bare W(110) surface, reaction [C2H3O2]* + Hf(MeCp)2Me2 → Me* + [C2H3O2]Hf(MeCp)2Me* (Hf(MeCp)2Me2 = dimethylbis(methylcyclopentadienyl)hafnium) at a full inhibitor layer of acetic acid (bound by AcOH → C2H3O2* + ½ H2; 7.4 per nm²), less one molecule per cell,, 10 Pa gas pressure, 1.48 nm² cell by transition-state theory on optB88-vdW//r2SCAN+rVV10 (remark: not checked against measurements; from a constrained structure, not a true saddle; its electronic state is in doubt; with estimated vibrations) -> log10 of the rate constant from the adsorbed state in s⁻¹ at 250 °C -28.2
non-crystalline HfO2 with 6.7 surface OH groups per square nanometer, reaction O-H* + HfCl4 → O-HfCl3* + HCl at a full inhibitor layer of butyl(dimethylamino)dimethylsilane (bound by SiMe2(nBu)(NMe2) + H* → SiC6H15* + C2H7N; 2.5 per nm²), 10 Pa gas pressure, 1.19 nm² cell by transition-state theory on HSE06-D3(BJ)//r2SCAN+rVV10 (remark: not checked against measurements; from a constrained structure, not a true saddle; one patch of a glass that a learned potential made; the top may be a constrained point on the way into the layer; with estimated vibrations) -> log10 of the rate constant from the adsorbed state in s⁻¹ at 250 °C -1.7
bare Cu(111) surface, reaction Ru(dmpd)2 → C14H21Ru* + H* (by C-H scission; Ru(dmpd)2 = bis(2,4-dimethylpentadienyl)ruthenium) at a full inhibitor layer of butanethiol (bound by BuSH → C4H9S* + ½ H2; 6.1 per nm²), 10 Pa gas pressure, 1.48 nm² cell by transition-state theory on rev-vdW-DF2//r2SCAN+rVV10 (remark: not checked against measurements; a surface atom is drawn up, over an unknown barrier; from a constrained structure, not a true saddle; with estimated vibrations) -> log10 of the rate constant from the adsorbed state in s⁻¹ at 250 °C -32.1
non-crystalline SiO2 with 4.1 surface OH groups per square nanometer, reaction O-[C3H9Si]* + LaCp3 → O-La(C5H5)2* + [C3H9Si]C5H5 (LaCp3 = tris(cyclopentadienyl)lanthanum) at a full inhibitor layer of (dimethylamino)trimethylsilane (bound by SiMe3(NMe2) + H* → SiC3H9* + C2H7N; 2.8 per nm²), less one molecule per cell,, 10 Pa gas pressure, 1.45 nm² cell by transition-state theory on ωB97M-V//r2SCAN+rVV10 (remark: not checked against measurements; one patch of a glass that a learned potential made; the slab has a lower form; with estimated vibrations) -> log10 of the rate constant from the adsorbed state in s⁻¹ at 250 °C -18.4